formula	space group	case	method	theoretical bandgap energy [eV]	measured
Ga4BP4Sb	R3m	at 9 GPa	r²SCAN+SOC	0.00	-
orthorhombic magnesium metasilicate	Ibam, #72	-	GW (G0W0@r²SCAN)	7.38	MgSiO3 (enstatite, Pbca): band gap = 8.8 eV (300 K, normal-incidence specular reflectance)